With PBEsol, we obtain for neutral $\mathrm{H_{i}}$ in monoclinic ordered Hf$_{1.5}$Zr$_{0.5}$N (C2/m, monoclinic) (36-atom supercell) a density of states N(E) averaged over approximately E$_F$ ± 0.4 eV of 0.649 states/eV per atom.
With LDA, we obtain for orthorhombic Nb$_5$VCoRh (Pmm2, orthorhombic) a density of states N(E) averaged over approximately E$_F$ ± 0.4 eV of 1.050 states/eV per atom.
Calculations on neutral $\mathrm{Vac_{S}}$ (site 8 of 8) in trigonal Ta$_2$NbWS$_8$ (P3m1, trigonal) (48-atom supercell) with r2SCAN+rVV10 (remark: doubtful: the cells may differ in a second way, such as a distortion that only some of them made, so their differences needn't come from the stated change) yield a density of states N(E) averaged over approximately E$_F$ ± 0.4 eV of 0.497 states/eV per atom.
Calculations on neutral $\mathrm{Vac_{Co}}$ (6-fold site) in tetragonal Co$_5$Se$_8$ (I-4m2, tetragonal) (26-atom supercell) with PBEsol yield a density of states N(E) averaged over approximately E$_F$ ± 0.4 eV of 0.595 states/eV per atom.
Calculations on neutral $\mathrm{Vac_{Sn}}$ (next to 9 Mg and 3 Sn) in orthorhombic Mg$_4$Sn$_3$ (Immm, orthorhombic) (35-atom supercell) with TM yield a density of states N(E) averaged over approximately E$_F$ ± 0.4 eV of 0.422 states/eV per atom.
Calculations on neutral $\mathrm{Ba_{i}}$ in monoclinic Ba$_2$CaTaO$_6$ (C2/m, monoclinic) (30-atom supercell) with AM05 yield a density of states N(E) averaged over approximately E$_F$ ± 0.4 eV of 0.536 states/eV per atom.
With r²SCAN, we obtain for tetragonal ordered Ca$_2$Cu$_4$Si$_{0.5}$Ge$_{0.5}$As$_3$ (I-42m, tetragonal) a density of states N(E) averaged over approximately E$_F$ ± 0.4 eV of 0.268 states/eV per atom and a ΔH$_{mix}$ relative to Ca$_2$Cu$_4$GeAs$_3$ (P-4m2) and Ca$_2$Cu$_4$SiAs$_3$ (P-4m2) of -1.069 meV atom⁻¹.
Calculations on N substituting for S (next to 3 Ti) in TiPtS4 (P-3m1) (1 in 16) with rev-vdW-DF2 yield a density of states N(E) averaged over approximately E$_F$ ± 0.4 eV of 0.169 states/eV per atom.
Calculations on tetragonal Nb$_2$Ru$_3$Al (P4/mmm, tetragonal) with PBEsol yield a density of states N(E) averaged over approximately E$_F$ ± 0.4 eV of 0.804 states/eV per atom.
Calculations on tetragonal ordered Ta$_{0.5}$Nb$_{2.5}$In (I4/mmm, tetragonal) with PBEsol yield a density of states N(E) averaged over approximately E$_F$ ± 0.4 eV of 0.649 states/eV per atom, a shear modulus (VRH average) of 65.88 GPa, an isotropic Young's modulus in the Voigt–Reuss–Hill (VRH) scheme of 173.5 GPa, an ω$_{max}$(Γ) of the simulation cell of 236.5 cm-1, a ΔH$_{mix}$ relative to Ta$_3$In (P4/mmm) and Nb$_3$In (P4/mmm) of -6.496 meV atom⁻¹ and a Poisson's ratio (Voigt–Reuss–Hill average) of 0.317.
With r2SCAN+rVV10, we obtain for neutral $\mathrm{Vac_{Zn}}$ in tetragonal Fe$_2$ZnAl (P4/mmm, tetragonal) (32-atom supercell) a density of states N(E) averaged over approximately E$_F$ ± 0.4 eV of 0.536 states/eV per atom, a DOS spin polarization near E$_F$ of -42.33 % and a maximum spin magnetic moment on a single atom of 2.660 μB.
Calculations on neutral $\mathrm{Pd_{i}}$ in orthorhombic Ba$_5$Pd$_2$Bi (Fmmm, orthorhombic) (32-atom supercell) with r2SCAN+SOC yield a density of states N(E) averaged over approximately E$_F$ ± 0.4 eV of 0.750 states/eV per atom.
Calculations on $\mathrm{W_{Mo}}$ in hexagonal Nb$_2$Mo$_2$AlC$_3$ (P6$_3$/mmc, hexagonal) (25% W doping) with HSEsol yield a density of states N(E) averaged over approximately E$_F$ ± 0.4 eV of 0.353 states/eV per atom.
Calculations on neutral $\mathrm{H_{i}}$ in monoclinic Zr$_2$Ta$_2$WC$_5$ (C2/m, monoclinic) (30-atom supercell) with r2SCAN-L yield a density of states N(E) averaged over approximately E$_F$ ± 0.4 eV of 0.298 states/eV per atom.
With HISS, we obtain for Sb substituting for Te (next to 1 Ag and 3 Ga) in AgGaTe2 (R3m) (1 in 14) a density of states N(E) averaged over approximately E$_F$ ± 0.4 eV of 0.168 states/eV per atom.
Calculations on neutral $\mathrm{Ir_{Mg}}$ in trigonal Mg$_3$Y$_3$IrCuZn (P3, trigonal) (27-atom supercell) with HSE06 yield a density of states N(E) averaged over approximately E$_F$ ± 0.4 eV of 0.615 states/eV per atom.
With r2SCAN+SOC, we obtain for tetragonal Ir$_3$CuZn$_4$ (I4/mmm, tetragonal) a density of states N(E) averaged over approximately E$_F$ ± 0.4 eV of 0.418 states/eV per atom.
With PBEsol, we obtain for orthorhombic Sn$_2$SbTe$_4$ (Fdd2, orthorhombic) a density of states N(E) averaged over approximately E$_F$ ± 0.4 eV of 0.376 states/eV per atom.
With PBEsol, we obtain for $\mathrm{Ga_{Si}}$ (site 4 of 4) in monoclinic Nb$_4$IrPd$_3$Si$_4$ (Pm, monoclinic) (substituted fraction x = 1/8) a density of states N(E) averaged over approximately E$_F$ ± 0.4 eV of 0.522 states/eV per atom.
With HSE06, we obtain for neutral $\mathrm{Vac_{S}}$ in cubic HfAg$_3$S$_4$ (P-43m, cubic) (32-atom supercell) a density of states N(E) averaged over approximately E$_F$ ± 0.4 eV of 0.444 states/eV per atom.
Calculations on tetragonal Mn$_2$Ir$_2$Co$_2$GaSi (P-4m2, tetragonal) with r²SCAN yield a density of states N(E) averaged over approximately E$_F$ ± 0.4 eV of 0.383 states/eV per atom, a DOS spin polarization near E$_F$ of 56.06 % and a maximum spin magnetic moment on a single atom of 3.520 μB.
With r²SCAN, we obtain for orthorhombic Sr$_4$Zn$_3$Ga (Pmm2, orthorhombic) a density of states N(E) averaged over approximately E$_F$ ± 0.4 eV of 0.760 states/eV per atom.
With MS2, we obtain for tetragonal Rh$_2$CoAl$_4$ (P4/mmm, tetragonal) a density of states N(E) averaged over approximately E$_F$ ± 0.4 eV of 0.420 states/eV per atom.
Calculations on orthorhombic B$_4$AlSb$_3$As$_2$ (Imm2, orthorhombic) with PBEsol yield a density of states N(E) averaged over approximately E$_F$ ± 0.4 eV of 0.118 states/eV per atom.